Relaxed structures from a DFT study of Si on Ga's site near the interface of amorphous HfO2 on amorphous InGa3Zn2O8

They can include metastable forms and reference structures, such as a clean host or a free molecule. Learned potentials proposed many of the starting structures, and made any amorphous part.

A periodic cell (Ga29Hf40In10O160SiZn20, charge +1), relaxed in r2SCAN:
260
Lattice="11 0 0 0 11 0 0 0 25.96" pbc="T T T"
Ga 0.911 4.757 0.122
O 6.13 8.432 0.064
O 0.573 1.276 0.472
O 4.278 10.994 0.635
O 0.717 7.866 0.688
O 4.514 5.787 0.832
Zn 4.782 1.879 0.923
O 3.322 8.526 0.926
O 10.25 5.767 0.961
In 9.753 2.456 1.094
O 7.654 9.957 1.308
Si 1.798 8.782 1.418
Zn 7.259 0.87 1.642
O 1.857 5.449 1.692
O 7.179 5.864 1.684
Zn 7.109 7.954 1.708
In 9.73 9.884 1.774
O 1.117 10.191 1.848
Zn 5.721 4.52 2.039
Ga 1.434 1.313 2.097
O 6.225 2.593 2.145
Ga 4.531 9.812 2.07
O 3.183 1.995 2.166
Ga 0.464 6.581 2.223
O 9.127 7.795 2.286
O 0.588 3.042 2.389
O 9.336 0.866 2.501
Ga 8.861 5.588 2.521
O 8.92 3.719 2.601
In 3.588 6.606 2.589
Zn 2.617 3.783 2.706
O 1.732 7.959 2.892
O 5.191 8.097 2.889
O 5.758 0.058 2.973
O 4.256 4.75 3.436
O 3.304 10.17 3.442
Zn 7.556 2.833 3.636
O 10.614 5.804 3.638
Zn 4.075 1.016 3.696
Ga 0.134 4.027 3.905
O 10.396 9.668 3.934
Ga 1.458 9.822 3.874
O 1.179 0.769 4.01
O 8.151 6.101 4.252
In 9.183 7.934 4.447
Ga 6.787 10.691 4.426
In 10.073 0.818 4.523
O 1.868 4.062 4.608
O 7.235 8.937 4.616
Ga 5.629 7.979 4.695
O 3.168 6.718 4.816
O 8.015 1.014 4.938
O 10.208 2.95 5.06
O 6.604 3.576 5.08
Ga 3.396 4.919 5.202
O 3.72 1.96 5.271
Ga 7.192 5.215 5.512
O 5.821 6.442 5.629
O 1.591 9.203 5.594
O 5.875 0.193 5.938
In 1.916 1.357 6.028
Ga 2.755 7.919 6.11
Zn 5.1 2.905 6.173
O 4.556 8.651 6.228
O 9.748 7.898 6.434
O 10.858 0.336 6.532
Zn 0.027 9.302 6.741
Ga 7.44 1.064 6.782
Ga 10.411 3.412 6.83
O 4.089 4.506 6.861
Ga 4.715 10.34 7.059
O 7.905 5.198 7.236
O 1.043 2.701 7.337
O 10.511 5.164 7.288
O 3.005 10.987 7.336
Zn 5.638 7.161 7.383
O 6.315 2.295 7.563
O 9.087 2.301 7.582
Ga 9.098 6.623 7.61
O 2.027 7.417 7.716
O 8.343 10.725 7.75
Ga 9.942 0.62 8.208
O 7.386 7.643 8.176
Zn 0.897 5.882 8.314
O 5.781 10.39 8.538
In 7.675 3.602 8.667
O 0.381 9.835 8.66
Ga 4.182 4.643 8.808
Ga 7.432 9.406 8.832
O 4.537 6.648 8.868
Ga 2.202 10.341 8.88
Zn 1.754 2.66 9.048
O 3.761 2.837 9.142
Zn 5.463 1.496 9.164
O 10.189 6.911 9.201
Ga 2.843 7.382 9.452
O 3.464 9.171 9.544
O 5.996 4.615 9.57
O 2.364 5.45 9.602
O 1.947 0.772 9.958
O 9.915 0.998 10.037
Ga 10.707 8.705 10.029
O 7.169 2.032 10.073
O 8.925 9.332 10.112
In 6.31 6.634 10.185
O 8.848 4.164 10.42
O 6.409 8.831 10.457
O 1.334 7.843 10.59
Ga 9.546 5.87 10.673
Ga 4.842 9.858 10.692
O 4.832 0.675 10.76
O 1.126 3.135 10.779
Ga 8.305 0.919 11.005
Zn 0.499 0.46 11.155
In 3.327 1.988 11.208
O 8.136 6.866 11.161
Ga 1.842 4.796 11.443
Zn 7.217 3.46 11.544
O 3.555 4.024 11.664
O 10.961 5.321 11.684
Ga 7.936 8.807 11.681
O 0.079 9.609 11.844
O 5.068 6.687 11.858
In 10.264 3.14 12.029
O 7.679 10.675 12.204
O 4.494 9.347 12.398
O 8.354 2.098 12.486
Ga 4.735 5.064 12.526
Ga 1.137 8.043 12.493
O 10.988 1.292 12.833
O 2.103 6.327 12.809
O 2.816 0.941 12.925
O 6.239 4.126 12.969
Zn 5.688 8.047 13.204
O 1.296 3.738 13.328
O 10.581 7.418 13.397
O 7.59 8.234 13.374
Zn 10.376 10.405 13.47
Zn 3.453 10.22 13.648
O 9.711 4.19 13.817
Hf 0.236 5.532 13.873
Hf 7.414 0.801 14.089
Hf 1.577 1.958 14.105
O 2.102 8.619 14.061
O 4.294 5.246 14.365
Zn 8.917 7.464 14.544
O 5.733 2.025 14.705
Hf 3.175 6.929 14.714
O 8.921 10.67 14.732
Hf 5.731 4.017 15.045
O 4.916 7.946 14.978
O 0.528 10.782 15.053
O 8.473 2.133 15.331
O 6.125 10.613 15.264
O 1.653 5.678 15.357
O 3.047 2.457 15.497
O 3.295 10.583 15.536
O 7.325 5.06 15.591
O 10.064 5.957 15.612
O 0.422 2.183 15.766
Hf 9.127 4.087 15.815
Hf 9.947 0.846 16.104
Hf 4.609 0.985 16.116
O 7.95 7.872 16.175
Hf 1.563 9.46 16.162
Hf 6.168 8.864 16.433
O 2.693 7.671 16.607
O 10.988 8.113 16.714
O 5.401 3.954 17.029
O 10.959 4.122 17.053
Hf 0.681 6.209 17.078
Hf 1.837 2.996 17.158
O 10.124 10.387 17.507
O 5.96 1.21 17.609
O 5.474 7.198 17.555
O 8.438 4.29 17.732
Hf 6.848 5.646 17.8
Hf 9.138 8.494 17.758
O 9.53 1.847 17.871
O 3.505 1.867 17.888
O 4.944 9.728 17.922
O 7.5 9.705 17.902
O 2.172 10.076 17.905
O 2.183 4.841 18.007
Hf 3.675 8.103 18.441
O 1.061 1.79 18.577
O 8.223 6.859 18.714
Hf 5.284 2.842 18.79
Hf 10.056 3.666 18.9
O 10.74 5.788 18.902
O 1.651 7.535 19.011
Hf 6.414 10.934 19.219
Hf 10.069 0.437 19.254
Hf 2.686 0.492 19.317
O 6.085 4.772 19.419
O 10.122 8.438 19.57
O 3.844 6.467 19.663
O 6.923 2.101 19.793
Hf 1.787 5.641 19.915
O 4.642 0.927 19.998
O 3.276 9.429 20.117
O 8.366 10.812 20.139
O 0.776 10.793 20.165
O 0.734 3.924 20.3
O 8.876 4.545 20.307
O 9.859 2.11 20.439
O 4.185 3.434 20.413
Hf 9.461 6.511 20.464
Hf 0.949 8.788 20.542
O 6.143 9.733 20.917
Hf 4.756 5.323 21.144
O 2.382 1.562 21.155
Hf 7.614 3.256 21.273
O 0.396 6.774 21.29
O 8.075 7.691 21.377
Hf 0.587 2.297 21.494
O 2.671 5.601 21.738
Hf 8.112 9.64 21.822
Hf 4.382 9.041 21.879
Hf 4.24 1.985 21.982
O 6.65 4.915 21.982
O 5.277 7.163 22.037
O 10.3 9.491 21.951
O 2.276 8.419 22.155
O 6.244 2.144 22.514
O 9.131 5.731 22.591
O 4.257 10.945 22.558
O 4.264 3.974 22.848
O 8.718 2.751 22.904
Hf 7.209 6.685 22.97
O 0.604 3.474 23.097
Hf 1.621 6.744 23.066
O 0.202 1.033 23.159
O 7.028 8.754 23.447
O 8.674 10.686 23.547
Hf 9.763 4.257 23.784
Hf 10.726 10.16 23.778
O 3.279 1.812 24.013
O 0.307 8.176 23.959
O 4.131 8.888 24.058
Hf 7.136 2.212 24.401
O 3.053 6.248 24.447
O 0.287 5.757 24.531
O 5.746 5.942 24.499
Hf 1.303 1.955 24.646
Hf 3.78 10.834 24.556
O 6.122 0.343 24.733
Hf 4.092 4.378 24.714
O 1.769 10.728 24.659
O 8.338 6.854 24.824
O 8.096 3.986 24.991
Hf 7.445 9.914 25.106
Hf 4.568 7.391 25.348
O 5.486 3.058 25.431
Hf 10.162 7.34 25.371
O 10.714 3.405 25.479
O 2.34 3.69 25.52
O 9.664 9.414 25.584
Zn 7.23 5.483 25.767
O 8.248 1.359 25.922

A periodic cell (Ga29Hf40In10O160SiZn20, charge +1), relaxed in r2SCAN:
260
Lattice="11 0 0 0 11 0 0 0 25.96" pbc="T T T"
Ga 1.017 4.936 0.081
Si 1.051 10.441 0.407
O 4.473 0.029 0.69
O 4.588 5.604 0.72
O 0.157 9.093 0.685
O 10.688 6.222 0.864
Zn 4.891 1.909 0.98
O 3.75 8.339 1.009
In 9.707 2.385 1.088
O 7.635 9.893 1.259
Zn 7.245 0.804 1.679
O 1.961 5.465 1.704
O 7.241 5.825 1.729
Zn 7.032 7.908 1.792
O 1.448 10.786 1.941
Zn 5.75 4.538 2.047
In 9.581 9.761 1.959
Ga 4.439 9.764 2.068
O 6.324 2.631 2.161
O 3.383 2.129 2.313
O 0.567 2.848 2.317
Ga 0.637 6.665 2.381
O 9.302 0.83 2.536
In 3.606 6.81 2.503
O 8.984 7.716 2.476
Ga 1.708 1.46 2.631
O 9.016 3.751 2.612
Zn 2.85 3.959 2.63
Ga 8.823 5.628 2.728
O 1.702 7.99 2.904
O 5.86 0.037 3.028
O 5.357 8.083 2.995
O 4.37 4.961 3.439
O 10.62 5.712 3.557
O 3.428 10.17 3.566
Zn 7.631 2.836 3.651
Zn 4.289 0.981 3.839
Ga 0.172 3.953 3.814
Ga 1.587 9.67 3.751
O 10.426 9.653 3.943
O 1.245 0.728 4.276
O 1.936 4.119 4.439
O 8.225 6.057 4.461
Ga 6.833 10.658 4.509
In 10.123 0.767 4.58
In 9.171 7.955 4.595
O 3.218 6.796 4.849
Ga 5.653 7.933 4.79
O 7.264 8.925 4.834
O 8.07 0.984 4.998
O 10.277 2.919 5.04
O 6.65 3.524 5.121
Ga 3.432 4.998 5.169
O 3.729 1.957 5.329
Ga 7.177 5.161 5.629
O 1.627 9.236 5.582
O 5.824 6.395 5.727
O 5.881 0.221 5.981
Ga 2.769 7.959 6.149
In 1.978 1.272 6.17
Zn 5.093 2.922 6.211
O 4.596 8.64 6.315
O 9.817 7.904 6.53
O 10.858 0.318 6.626
Ga 7.462 1.101 6.811
Ga 10.443 3.407 6.809
Zn 0.117 9.306 6.787
O 4.053 4.511 6.854
Ga 4.764 10.329 7.113
O 1.078 2.723 7.34
O 7.915 5.184 7.334
O 10.527 5.16 7.275
O 3.051 10.937 7.428
Zn 5.649 7.18 7.451
O 6.319 2.313 7.599
O 9.105 2.316 7.588
Ga 9.116 6.61 7.655
O 2.038 7.438 7.753
O 8.326 10.749 7.803
Ga 9.93 0.627 8.246
O 7.413 7.643 8.199
Zn 0.916 5.881 8.296
O 5.794 10.379 8.61
In 7.695 3.585 8.713
O 0.421 9.801 8.717
Ga 4.183 4.633 8.806
O 4.539 6.62 8.905
Ga 7.455 9.398 8.861
Ga 2.226 10.3 8.963
Zn 1.745 2.668 9.066
O 3.758 2.83 9.146
Zn 5.46 1.506 9.187
O 10.205 6.879 9.236
Ga 2.853 7.36 9.49
O 5.993 4.589 9.61
O 2.359 5.431 9.607
O 3.487 9.14 9.618
O 1.948 0.77 9.98
O 9.916 0.998 10.068
O 7.177 2.013 10.091
Ga 10.719 8.674 10.051
O 8.944 9.31 10.133
In 6.312 6.606 10.216
O 8.862 4.137 10.465
O 6.428 8.797 10.48
O 1.344 7.816 10.621
Ga 9.553 5.849 10.7
Ga 4.886 9.862 10.705
O 4.842 0.683 10.788
O 1.116 3.121 10.793
Ga 8.305 0.901 11.026
Zn 0.503 0.439 11.175
In 3.319 1.976 11.222
O 8.14 6.836 11.185
Ga 1.835 4.784 11.436
Zn 7.196 3.439 11.556
O 3.537 4.006 11.68
O 10.975 5.307 11.697
Ga 7.95 8.779 11.693
O 5.037 6.685 11.864
O 0.077 9.592 11.859
In 10.25 3.121 12.029
O 7.688 10.648 12.213
O 4.549 9.374 12.421
O 8.319 2.079 12.51
Ga 4.711 5.059 12.526
Ga 1.131 8.026 12.506
O 10.946 1.276 12.837
O 2.104 6.301 12.826
O 2.778 0.909 12.916
O 6.228 4.141 12.964
Zn 5.692 8.03 13.201
O 1.271 3.701 13.349
O 10.577 7.393 13.393
O 7.591 8.212 13.383
Zn 10.328 10.383 13.464
Zn 3.447 10.204 13.636
O 9.687 4.188 13.8
Hf 0.237 5.505 13.871
Hf 7.388 0.797 14.081
Hf 1.544 1.913 14.109
O 2.1 8.611 14.051
O 4.275 5.23 14.367
Zn 8.908 7.415 14.535
O 5.702 2.019 14.681
Hf 3.162 6.914 14.708
O 8.887 10.659 14.74
Hf 5.72 4.008 15.029
O 4.902 7.923 14.965
O 0.499 10.783 15.031
O 6.082 10.609 15.238
O 8.443 2.13 15.328
O 1.647 5.662 15.368
O 3.022 2.442 15.483
O 3.257 10.582 15.52
O 7.31 5.064 15.568
O 10.05 5.95 15.6
O 0.398 2.168 15.778
Hf 9.104 4.082 15.792
Hf 9.916 0.843 16.094
Hf 4.57 0.984 16.092
O 7.915 7.847 16.148
Hf 1.538 9.465 16.143
Hf 6.147 8.865 16.39
O 2.681 7.683 16.593
O 10.964 8.111 16.673
O 5.38 3.969 17.006
O 10.939 4.125 17.033
Hf 1.815 2.999 17.145
Hf 0.663 6.215 17.065
O 10.102 10.389 17.492
O 5.939 1.246 17.566
O 5.456 7.216 17.554
O 8.416 4.276 17.7
Hf 9.113 8.499 17.704
Hf 6.838 5.655 17.765
O 7.468 9.712 17.838
O 9.499 1.835 17.871
O 3.473 1.869 17.871
O 4.904 9.758 17.861
O 2.085 10.119 17.889
O 2.165 4.829 18.012
Hf 3.677 8.098 18.413
O 1.02 1.84 18.601
O 8.235 6.856 18.655
Hf 5.265 2.875 18.773
Hf 10.037 3.655 18.872
O 10.747 5.771 18.892
O 1.641 7.524 18.954
Hf 6.364 10.959 19.129
Hf 10.026 0.419 19.242
Hf 2.659 0.513 19.305
O 6.032 4.814 19.375
O 10.133 8.442 19.495
O 3.81 6.48 19.665
O 6.903 2.135 19.761
Hf 1.771 5.636 19.907
O 4.622 0.948 19.964
O 8.289 10.816 20.048
O 3.237 9.447 20.055
O 8.833 4.542 20.222
O 0.735 10.813 20.188
O 0.695 3.939 20.344
O 4.156 3.452 20.393
Hf 9.453 6.508 20.416
Hf 0.963 8.781 20.447
O 9.807 2.093 20.456
O 6.058 9.706 20.808
O 2.37 1.608 21.112
Hf 4.742 5.32 21.135
Hf 7.652 3.236 21.264
O 0.408 6.839 21.258
O 8 7.65 21.266
Hf 0.557 2.285 21.459
O 2.65 5.596 21.74
Hf 7.949 9.615 21.698
O 10.098 9.465 21.832
O 6.643 4.89 21.927
Hf 4.35 9.042 21.853
Hf 4.228 2.008 21.957
O 5.257 7.158 22.01
O 2.311 8.464 22.097
O 9.133 5.688 22.429
O 6.249 2.149 22.47
O 4.254 10.961 22.513
O 4.255 3.953 22.864
Hf 7.215 6.636 22.907
O 8.733 2.849 22.954
Hf 1.676 6.806 23.039
O 0.443 0.886 23.119
O 0.485 3.421 23.134
O 8.451 10.891 23.31
O 7.064 8.684 23.376
Hf 10.398 10.236 23.562
Hf 9.663 4.45 23.896
O 0.4 8.363 23.913
O 3.125 1.697 23.99
O 4.293 8.939 24.046
Hf 7.185 2.165 24.352
O 0.338 5.824 24.407
O 5.827 5.912 24.437
O 3.098 6.321 24.431
O 6.072 0.343 24.634
Hf 1.225 2.165 24.562
Hf 4.015 10.891 24.571
O 8.616 6.519 24.7
Hf 4.208 4.436 24.759
O 8.087 3.924 25.096
O 9.282 9.291 25.086
Hf 7.35 9.832 25.055
O 2.146 10.342 25.227
Hf 10.261 7.517 25.292
O 5.478 2.96 25.358
Hf 4.601 7.435 25.371
O 2.367 3.761 25.455
O 10.781 3.494 25.62
Zn 7.241 5.522 25.791
O 0.198 0.791 25.878
O 8.2 1.303 25.931
O 6.391 8.194 25.897

A periodic cell (Ga29Hf40In10O160SiZn20, charge +1), relaxed in HSE06:
260
Lattice="11 0 0 0 11 0 0 0 25.96" pbc="T T T"
O 6.226 8.38 0.022
Ga 0.886 4.88 0.148
O 0.626 1.314 0.402
Si 1.841 9.278 0.624
O 0.733 8.075 0.666
O 4.364 10.994 0.703
O 4.49 5.813 0.784
O 10.312 5.915 0.945
O 3.317 8.532 0.934
Zn 4.758 1.923 0.986
In 9.756 2.446 1.113
O 7.618 9.987 1.305
Zn 7.237 0.889 1.673
O 1.828 5.497 1.667
O 7.19 5.863 1.702
Zn 7.052 7.954 1.782
In 9.674 9.842 1.817
O 1.255 10.262 1.827
Ga 1.436 1.28 2.113
O 6.218 2.647 2.137
Zn 5.699 4.601 2.097
Ga 4.521 9.823 2.15
O 3.168 2.026 2.19
Ga 0.506 6.746 2.251
O 9.039 7.811 2.307
O 0.596 3.007 2.405
O 9.359 0.851 2.462
In 3.449 6.759 2.505
O 8.898 3.722 2.557
Ga 8.881 5.599 2.552
Zn 2.619 3.84 2.709
O 5.196 8.1 2.851
O 5.773 0.099 3.024
O 1.674 7.841 3.128
O 4.226 4.904 3.387
O 10.577 5.777 3.54
O 3.367 10.15 3.545
Zn 7.539 2.869 3.63
Zn 4.052 1.022 3.737
Ga 1.517 9.647 3.732
Ga 0.167 4.059 3.892
O 10.336 9.642 3.895
O 1.173 0.695 4.001
O 8.169 6.078 4.282
In 10.096 0.791 4.492
In 9.075 7.964 4.471
Ga 6.761 10.667 4.483
O 1.892 4.297 4.561
O 7.114 8.896 4.636
Ga 5.455 7.904 4.709
O 8.04 0.976 4.939
O 3.458 6.909 4.867
O 10.272 2.94 5.037
O 6.588 3.586 5.086
Ga 3.457 5.062 5.172
O 3.655 1.962 5.302
Ga 7.212 5.207 5.55
O 1.606 9.294 5.582
O 5.894 6.456 5.705
O 5.884 0.246 5.984
In 1.89 1.198 6.019
Ga 2.773 8.037 6.131
Zn 5.058 2.905 6.185
O 4.586 8.7 6.324
O 9.743 7.894 6.424
O 10.817 0.307 6.526
Zn 0.032 9.295 6.714
Ga 7.468 1.113 6.775
Ga 10.46 3.391 6.808
O 4.078 4.542 6.836
Ga 4.753 10.38 7.114
O 1.044 2.595 7.323
O 10.554 5.137 7.284
O 7.956 5.189 7.257
Zn 5.67 7.231 7.417
O 3.031 10.982 7.384
O 6.33 2.331 7.57
O 9.095 2.316 7.566
Ga 9.127 6.619 7.609
O 2.053 7.44 7.707
O 8.327 10.755 7.77
Ga 9.933 0.637 8.191
O 7.422 7.654 8.206
Zn 0.93 5.902 8.278
O 5.796 10.4 8.603
In 7.697 3.615 8.678
O 0.411 9.824 8.661
Ga 4.215 4.677 8.776
Ga 7.459 9.416 8.845
O 4.554 6.665 8.887
Ga 2.214 10.341 8.913
Zn 1.791 2.658 9.022
O 3.782 2.882 9.149
Zn 5.486 1.548 9.185
O 10.207 6.902 9.196
Ga 2.86 7.395 9.448
O 6.021 4.646 9.553
O 2.38 5.471 9.593
O 3.47 9.179 9.585
O 1.966 0.781 9.977
O 9.916 0.994 10.022
Ga 10.729 8.7 10.016
O 7.19 2.066 10.091
O 8.954 9.327 10.116
In 6.327 6.643 10.198
O 8.872 4.167 10.435
O 6.433 8.83 10.469
O 1.344 7.838 10.595
Ga 9.565 5.872 10.669
Ga 4.879 9.888 10.677
O 4.838 0.707 10.767
O 1.128 3.155 10.757
Ga 8.322 0.945 11.007
Zn 0.491 0.457 11.136
In 3.33 2 11.207
O 8.158 6.865 11.157
Ga 1.849 4.812 11.402
Zn 7.264 3.483 11.573
O 3.539 4.023 11.689
O 10.98 5.332 11.689
Ga 7.958 8.815 11.668
O 0.097 9.605 11.845
O 5.096 6.67 11.872
In 10.299 3.15 12.037
O 7.705 10.694 12.198
O 4.537 9.379 12.389
O 8.389 2.104 12.496
Ga 4.734 5.054 12.528
Ga 1.143 8.04 12.49
O 0.014 1.296 12.826
O 2.111 6.325 12.818
O 2.84 0.962 12.931
O 6.228 4.107 12.983
Zn 5.703 8.059 13.188
O 1.286 3.729 13.34
O 10.603 7.415 13.41
O 7.607 8.251 13.353
Zn 10.397 10.418 13.464
Zn 3.461 10.224 13.625
O 9.716 4.202 13.811
Hf 0.256 5.528 13.869
Hf 7.432 0.798 14.087
Hf 1.589 1.956 14.102
O 2.119 8.617 14.053
O 4.298 5.239 14.37
Zn 8.929 7.481 14.516
O 5.752 2.018 14.718
Hf 3.185 6.923 14.705
O 8.934 10.677 14.729
Hf 5.726 4.007 15.048
O 4.928 7.931 14.966
O 0.524 10.761 15.067
O 8.5 2.126 15.336
O 6.135 10.61 15.275
O 1.663 5.683 15.366
O 3.063 2.457 15.497
O 3.301 10.583 15.527
O 7.316 5.045 15.605
O 10.079 5.944 15.617
O 0.448 2.153 15.776
Hf 9.127 4.09 15.802
Hf 9.956 0.834 16.111
Hf 4.611 0.979 16.106
O 7.96 7.888 16.145
Hf 1.583 9.445 16.15
Hf 6.168 8.844 16.422
O 2.721 7.672 16.6
O 0.004 8.097 16.717
O 5.413 3.939 17.044
O 10.951 4.096 17.05
Hf 0.672 6.184 17.073
Hf 1.84 2.978 17.153
O 10.092 10.368 17.509
O 5.941 1.19 17.621
O 5.489 7.166 17.556
O 8.445 4.255 17.724
Hf 9.134 8.478 17.732
Hf 6.843 5.594 17.809
O 9.533 1.81 17.897
O 3.499 1.856 17.884
O 4.939 9.686 17.929
O 7.48 9.667 17.904
O 2.148 10.083 17.898
O 2.165 4.816 18.016
Hf 3.689 8.056 18.433
O 1.064 1.791 18.582
O 8.243 6.826 18.679
Hf 5.271 2.822 18.803
Hf 10.057 3.623 18.9
O 10.758 5.738 18.92
O 1.659 7.495 18.99
Hf 6.376 10.902 19.196
Hf 10.036 0.387 19.267
Hf 2.652 0.492 19.306
O 6.083 4.738 19.441
O 10.131 8.418 19.543
O 3.827 6.416 19.663
O 6.894 2.083 19.812
Hf 1.766 5.603 19.919
O 4.607 0.915 20
O 3.244 9.388 20.097
O 8.313 10.788 20.111
O 0.763 10.773 20.168
O 8.863 4.504 20.279
O 4.177 3.421 20.432
O 0.725 3.879 20.353
Hf 9.449 6.492 20.433
O 9.865 2.05 20.465
Hf 0.967 8.758 20.486
O 6.101 9.726 20.923
O 2.356 1.567 21.158
Hf 4.717 5.308 21.167
Hf 7.578 3.265 21.275
O 0.397 6.793 21.268
O 8.036 7.675 21.324
Hf 0.557 2.26 21.526
O 2.643 5.602 21.752
Hf 8.04 9.617 21.791
Hf 4.346 9.037 21.874
O 10.189 9.523 21.896
Hf 4.213 1.964 21.976
O 6.6 4.897 22
O 5.265 7.167 22.011
O 2.252 8.458 22.161
O 6.214 2.138 22.519
O 9.102 5.711 22.493
O 4.229 10.947 22.562
O 8.681 2.797 22.927
O 4.186 3.914 22.898
Hf 7.205 6.675 22.939
O 0.454 3.424 23.141
Hf 1.607 6.782 23.059
O 0.454 0.878 23.287
O 7.124 8.708 23.473
O 8.605 10.737 23.511
Hf 10.559 10.151 23.706
Hf 9.662 4.353 23.838
O 0.231 8.215 23.901
O 4.253 8.905 24.029
O 3.127 1.633 24.116
Hf 7.104 2.226 24.404
O 3.072 6.348 24.413
O 0.29 5.799 24.49
O 5.75 5.967 24.483
Hf 3.965 10.832 24.611
O 6.068 0.312 24.706
Hf 1.254 2.187 24.688
Hf 4.129 4.478 24.744
O 8.44 6.689 24.747
O 8.012 3.985 24.997
Hf 7.442 9.914 25.14
O 2.005 10.101 25.211
O 5.415 3.029 25.401
Hf 4.583 7.434 25.378
Hf 10.179 7.381 25.385
O 2.328 3.826 25.462
O 10.666 3.526 25.553
O 9.58 9.422 25.561
Zn 7.213 5.524 25.793
O 8.21 1.36 25.906
